Simulation summary

Formula & Case & Method & Remark & Open-circuit longitudinal sound velocity along the c axis [km s⁻¹] \\
\hline
wz-Al$_{0.67}$Sc$_{0.33}$N with a cation-site B concentration of 16.7% & (0001) film at +3% biaxial strain, one quasi-random Al24Sc16B8N48 cell & r2SCAN & not checked against measurements & 8.08 \\
wurtzite GaN with Ca on 16.7% of the cation sites and Ge on 16.7% of the cation sites & stress-free, one quasi-random Ga32Ca8Ge8N48 cell & HSE06 & not checked against measurements & 7.31 \\
wurtzite-type AlN with lithium substituted on 16.7% and tantalum on 16.7% of the cation sites & stress-free, one quasi-random Al32Li8Ta8N48 cell & r²SCAN+rVV10 & - & 6.93 \\
wurtzite GaN:Sc with 16.7% cation substitution and Sc columns running along the c axis & stress-free, Ga40Sc8N48 cell & LDA & not checked against measurements & 7.66 \\
wz-GaN with a cation-site Lu concentration of 25% & stress-free, one quasi-random Ga36Lu12N48 cell & HSE06 & not checked against measurements & 6.20 \\
wurtzite GaN with Be on 18.8% of the cation sites and compensating vacancies on 6.25% of the N sites & stress-free, one quasi-random Ga39Be9N45 cell & LDA & not checked against measurements & 8.04 \\
wurtzite Al$_{0.67}$Sc$_{0.33}$N with Ti on 8.33% of the cation sites and C on 8.33% of the anion sites & stress-free, one quasi-random Al28Sc16Ti4C4N44 cell & r2SCAN & - & 8.45 \\
wz-AlN with Sc on 50% of all cation sites, added plane by plane to adjacent (0001) layers & stress-free, Al24Sc24N48 cell & LDA & - & 8.33 \\
wz-AlN with a cation-site Lu concentration of 33.3% & (0001) film at 0% biaxial strain, one quasi-random Al32Lu16N48 cell & r2SCAN & not checked against measurements & 6.63 \\
wurtzite GaN with Sc on 50% of the cation sites, with the dopants filling adjacent basal planes in turn & stress-free, Ga24Sc24N48 cell & r2SCAN & not checked against measurements & 7.46 \\
wurtzite GaN with Ca on 12.5% of the cation sites and Hf on 12.5% of the cation sites & stress-free, one quasi-random Ga36Ca6Hf6N48 cell & HSE06 & not checked against measurements & 6.55 \\
wz-AlN with a cation-site Sc concentration of 29.2% & stress-free, one quasi-random Al34Sc14N48 cell & LDA & - & 8.88 \\